CsTlI2 [P-3m1]; DFT-PBEsol; formation energy: -1.20 eV per atom
Ca3LaSi8 [P-4m2]; DFT-PBE; formation energy: -0.44 eV per atom
PtReS3Se [P3m1]; PET-OMat-S (machine-learned potential) (remark: doubtful: it includes the strain energy of another functional's geometry); formation energy: -0.02 eV per atom
GaY5N6 [Cm]; PET-MAD-S 1.6 (machine-learned potential); formation energy: -1.59 eV per atom
Sn3CdO4 [C2/m]; rev-vdW-DF2; formation energy: -1.24 eV per atom
Ta2CrB2 [P4/mbm]; DFT-r2SCAN; formation energy: -0.72 eV per atom
FePtB [Cm]; MACE-MPA-0 (machine-learned potential); formation energy: -0.13 eV per atom
CuSbF2Cl2 [Pmn21]; SevenNet-l3i5+D3(BJ) (machine-learned potential); formation energy: -1.28 eV per atom
CoPdSi4 [P4/mmm]; DFT (LDA); formation energy: -0.48 eV per atom
Ca3ZnO4 [Pm-3m]; DFT-PBEsol; formation energy: -2.58 eV per atom
ordered Ta0.75Nb0.25C [C2/m]; revTPSS (remark: doubtful: it includes the strain energy of another functional's geometry); formation energy: -0.73 eV per atom
Ga5AlN5Sb [P3m1]; PET-OMat-S (machine-learned potential); formation energy: -0.51 eV per atom